First-principles data

| crystal | symmetry | case | method | remark | result |
|---|---|---|---|---|---|
| gallium(III) nitride | - | Mg(Ga) defect | HSE06 | - | minimum Mg–N interatomic distance in charge state 0 2.03 Å; off-centre displacement of the Mg atom at charge 0 0.01 Å |
| InAl7N8 | Cm | interstitial Mg, an ordered alloy | HSE06 | this charge state isn't settled | minimum Mg–N interatomic distance in charge state +2 1.97 Å; minimum Mg–N interatomic distance in charge state 0 1.98 Å |
| YAl3N4 | Cm | Mg(i) defect, chemically ordered alloy | r2SCAN | - | minimum Mg–N interatomic distance in charge state +2 2.10 Å; minimum Mg–N interatomic distance in charge state 0 2.09 Å |
| h-boron nitride | P63/mmc | Mg(B) defect | HSE06 | - | minimum Mg–N interatomic distance in charge state +1 1.98 Å; off-centre displacement of the Mg atom at charge +1 1.29 Å; minimum Mg–N interatomic distance in charge state 0 1.90 Å; off-centre displacement of the Mg atom at charge 0 1.17 Å; minimum Mg–N interatomic distance in charge state -1 1.87 Å; off-centre displacement of the Mg atom at charge -1 1.06 Å |